With PBE0@PBE, we obtain for the (0001) surface of β-Ge3N4 (space group P63/m) (7.8 Å film) an ionization potential of 7.18 eV.
Calculations on the (110) surface of Li2VO2F (space group C2/m) (7.9 Å film) with GGA-PBE yield an ionization potential of 3.25 eV.
With r2SCAN meta-GGA, we obtain for a Sn-for-In substitution (Sn_{In}) (site 2 of 3) in a sheet of AlIn3Se4 (1 in 9) (remark: doubtful) an ionization potential of 4.88 eV.
Calculations on the (010) surface of Ga3AlAs4 (space group Cm) (4.1 Å film) with HSE06@PBE yield an ionization potential of 5.73 eV.